Simulation summary

- Al2O3 on SiO2 (both amorphous), Al atom (bonded to 4 O at 1.70 to 1.85 Å; 2.9 Å from the defect's centre; 3.1 Å into the amorphous Al2O3 from the interface) at an O vacancy with added H (charge +3; 1.9 Å into the amorphous Al2O3 from the interface) in a stack: HSE06 ΔSCF (remark: atoms' shifts narrowly missed their lab check; one small model of the interface; includes a wider rearrangement of the stack; atoms move off their sites; the passivant doesn't stay bonded at the defect; the frozen core made Al's shifts 12% off in test molecules) Al 2p core-level shift relative to the same atom in the defect-free structure 1.62 eV
- wurtzite AlN, vacant aluminum site (Va_Al), charge -3, atom: Al with 4 N at 1.78 to 1.92 Å, 3.1 Å from the defect: HSE06 ΔSCF on r2SCAN geometries (remark: such values missed their lab check, which had only other elements) ΔEB(Al 2p) relative to the perfect crystal -1.76 eV
- hexagonal GaN, aluminum–vacancy defect pair (Al_Ga–Va_Ga), charge -3, atom: Al with 4 N at 1.79 to 1.93 Å, part of the defect: r2SCAN ΔSCF (remark: such values missed their lab check, which had only other elements) Al 2p XPS chemical shift vs. Al on the Ga site (q = 0) -1.53 eV, initial-state term of ΔEB(Al 2p) (reference: Al on the Ga site, defect charge 0) -1.53 eV, final-state component of the Al 2p CLS (vs. Al_Ga with q = 0) 0.00 eV
- α-Al2O3, vacancy–hydrogen defect pair (Va_O–H_i), charge -1, atom: Al with 1 H at 1.53 Å and 5 O at 1.87 to 2.01 Å, 1.5 Å from the defect: PBEsol ΔSCF on r2SCAN geometries (remark: such values missed their lab check, which had only other elements) ΔEB(Al 2p) relative to the perfect crystal -1.18 eV
- Al0.25Ga0.75N with Si3N4 films on its polar faces, Al atom (bonded to 3 N at 1.92 to 1.93 Å; 0.0 Å from the defect's centre; 0.7 Å into the Al0.25Ga0.75N from the interface at the metal face (0001) of Al0.25Ga0.75N) at an Al dangling bond (backed by three N) (charge 0; spin moment 1 μB; 0.7 Å into the Al0.25Ga0.75N from the interface at the metal face (0001) of Al0.25Ga0.75N) in a stack: PBEsol ΔSCF on HSE06 geometries (remark: atoms' shifts narrowly missed their lab check; one small model of the interface; the mean of any spin-split line; the frozen core made Al's shifts 12% off in test molecules) Al 2p core-level shift relative to the mean binding energy inside defect-free Al0.25Ga0.75N -0.05 eV
- Al2O3 on InGaZnO4 (both amorphous), Al atom (bonded to 1 F at 1.73 Å and 3 O at 1.74 to 1.75 Å; bonded to the added F; 3.7 Å into the amorphous Al2O3 from the interface) at an O vacancy with added F (charge +1; 2.3 Å into the amorphous Al2O3 from the interface) in a stack: HSE06 ΔSCF (remark: atoms' shifts narrowly missed their lab check; one small model of the interface; the frozen core made Al's shifts 12% off in test molecules) Al 2p core-level shift relative to the same atom in the defect-free structure 0.71 eV
- o-HfO2(100) on a-Al2O3, Al atom (bonded to 5 O at 1.76 to 1.95 Å; 5.0 Å into the amorphous Al2O3 from the interface) in a stack: PBEsol ΔSCF on HSE06 geometries (remark: atoms' shifts narrowly missed their lab check; one small model of the interface; the frozen core made Al's shifts 12% off in test molecules) Al 2p core-electron binding energy shift (ΔCEBE), with the a-Al2O3 interior average set to zero -0.05 eV, initial-state (IS) term of the Al 2p core-level shift (CLS) with the mean line inside the amorphous Al2O3 taken as zero -0.03 eV, ΔBE(Al 2p) from final-state screening (vs. a-Al2O3 interior average) -0.02 eV
- ZnGaInO4 in P2/m, aluminum–fluorine defect pair (Al_Zn–F_i), Ga and Zn ordered in rows, charge 0, atom: Al with 5 O at 1.79 to 2.15 Å and 1 F at 1.83 Å, part of the defect: PBEsol ΔSCF on r2SCAN geometries (remark: such values missed their lab check, which had only other elements) Al 2p XPS chemical shift vs. Al on the Ga site (q = 0) -0.15 eV
- amorphous Al2O3 between TiN(001) electrodes with 5.2 more O per nm², Al atom (bonded to 5 O at 1.73 to 2.16 Å; 3.9 Å into the amorphous Al2O3 from the electrode's outer plane) in a stack: r2SCAN ΔSCF (remark: atoms' shifts narrowly missed their lab check; one small model of the interface; the stack has a lower, rebuilt form; the shift's zero is unsure by a few tenths of an eV; the frozen core made Al's shifts 12% off in test molecules) Al 2p core-level shift with respect to the mean binding energy in a-Al2O3 3–5.5 Å from the metal 0.23 eV
- Al0.25Ga0.75N with SiO2 films on its polar faces, Al atom (bonded to 4 N at 1.89 to 1.92 Å; 5.9 Å into the Al0.25Ga0.75N from the interface at the metal face (0001) of Al0.25Ga0.75N) in a stack: HSE06 ΔSCF (remark: atoms' shifts narrowly missed their lab check; one small model of the interface; the frozen core made Al's shifts 12% off in test molecules) EB − ⟨EB⟩ for Al 2p (average taken inside the Al0.25Ga0.75N) 0.02 eV
- 4H-SiC in P63mc, Al on Si's site next to interstitial O, 4H polytype, charge -1, on the Si site with 4 C at 1.88 to 1.89 Å, atom: Al with 4 C at 1.99 to 2.07 Å and 1 O at 2.20 Å, part of the defect: HSE06 ΔSCF on r2SCAN geometries (remark: such values missed their lab check, which had only other elements) Al 2p XPS chemical shift vs. Al on the Si site (q = -1) 0.28 eV
- Al2O3-covered Al0.25Ga0.75N(0001), Al atom (bonded to 3 O at 1.69 to 1.72 Å; 2.1 Å from the defect's centre; 4.6 Å into the amorphous Al2O3 from the interface at the Ga face (0001) of Al0.25Ga0.75N) at an O vacancy (charge +2; 4.8 Å into the amorphous Al2O3 from the interface at the Ga face (0001) of Al0.25Ga0.75N) in a stack: r2SCAN ΔSCF on HSE06 geometries (remark: atoms' shifts narrowly missed their lab check; one small model of the interface; the glass has partly ordered; includes a wider rearrangement of the stack; the frozen core made Al's shifts 12% off in test molecules; includes this model's interface dipole) Al 2p core-level shift relative to the mean binding energy inside defect-free Al0.25Ga0.75N 3.01 eV
- rhombohedral perovskite AlLaO3, interstitial hydrogen (H_i), charge -1, atom: Al with 6 O at 1.90 to 1.91 Å, 4.7 Å from the defect: PBEsol ΔSCF on r2SCAN geometries (remark: such values missed their lab check, which had only other elements) ΔEB(Al 2p) relative to the perfect crystal -0.07 eV